1. Ge7Si9 in Cm, Va_Si (q = 0) center (site 1 of 9), 48-atom cell: r²SCAN mean outward NN displacement Δr around the defect -0.178 Å, maximum change in position of a host atom 0.354 Å